Simulation summary

Crystal & Symmetry & System & Functional & Result \\
\hline
V3KSi2O9 & No. 194 & - & r2SCAN+U & modulus of rigidity 64 GPa; Young's modulus E 162 GPa \\
MgGeN2 & No. 122 & temperature: 300 & HSE & κ_L along c at room temperature (HSE06, phonon BTE) 72.52 W/(m·K) \\